| Formula | Functional | Remark | Result |
|---|---|---|---|
| gas-phase reaction BH2N(CH3)2 → BN(CH3)2 + H2 | ωB97M(2)//PBE0-D3(BJ) | not checked against measurements | heat of reaction, ΔH, at 298 K 309.8 kJ mol⁻¹ |
| gas-phase reaction GaH2Br → GaH + HBr | ωB97M-V//PBE0-D3(BJ) | not checked against measurements | ΔrH(298 K) 186.4 kJ mol⁻¹; Δ_rG (298 K, 1 bar) 150 kJ mol⁻¹; Δ_rG (500 K, 1 bar) 125 kJ mol⁻¹; Δ_rG (700 K, 1 bar) 101 kJ mol⁻¹ |